Calculated properties

- YbScRh2Te2 (P-4m2), -1% biaxial strain in the (001) plane: DFT-PBEsol average of the two in-plane principal stresses (tension taken as positive) -1.970 GPa
- SrHg3Ga (I4mm): DFT-HSE06 N(E) within ~0.2 eV of E_F 0.360 states/eV per atom
- Y2Sb (P4/nmm): PET-MAD-S 1.6 (machine-learned potential) formation energy per atom -0.97 eV atom⁻¹
- SnSi4 (I41/amd): PET-MAD-S 1.6 (machine-learned potential) VRH shear modulus G 42.99 GPa, VRH Young's modulus 108.3 GPa, C11 138.0 GPa, C12 33.17 GPa, C13 53.65 GPa, C33 118.6 GPa
- LaPdSi2 (Cmcm): DFT-r2SCAN unit-cell edge length a 4.350 Å, b lattice parameter 17.09 Å, unit cell dimension c 4.240 Å, crystallographic density D_x 6.354 g/cm³, mean nearest-neighbour distance 2.644 Å, distance from silicon to the closest atom in its first coordination shell 2.440 Å
- calcium nitride chloride (R-3m): DFT-PBEsol lowest zone-center optical phonon frequency (negative if imaginary) 129.7 cm-1
- HfTi2Zn2Al2 (C2/m), +1.5% biaxial strain in the (001) plane: DFT-HSE06 N(E) within ~0.4 eV of E_F 0.517 states/eV per atom, strain energy per atom 5.230 meV atom⁻¹, average of the two in-plane principal stresses (tension taken as positive) 3.346 GPa
- Nb6W5Ni (Immm): DFT-r2SCAN crystallographic density D_x 12.88 g/cm³, mean nearest-neighbour distance 2.768 Å, unit-cell edge length a 4.537 Å, b lattice parameter 6.408 Å, unit cell dimension c 13.61 Å, mean radius of the first coordination shell around the tungsten site 2.877 Å